Benchmark for NZP-type RbZr2(PO4)3

Density. Calculations give 3.42 g/cm³ with r2SCAN meta-GGA. In the lab it is 3.48 g/cm³ (single crystal, X-ray density, X-ray diffraction) and 3.51 g/cm³ (single crystal, directly measured density).

Thermal expansion at 300 K. Calculations give -4.8 10⁻⁶/K with a learned potential, quasi-harmonic to first order, on a structure that the potential relaxed and DFT didn't. In the lab it is -0.36 10⁻⁶/K (rhombohedral, NaZr2(PO4)3 type, 293 to 1273 K, average linear coefficient).